SnIn₃Au₄ in Pmm2 by DFT (r2SCAN) → electric field gradient Vzz at Sn 5.14 ×10²¹ V/m², Sn-site field-gradient asymmetry parameter 0.95
La₄B₄ICl₄ in C2/m by r2SCAN+rVV10 → E_form -1.71 eV atom⁻¹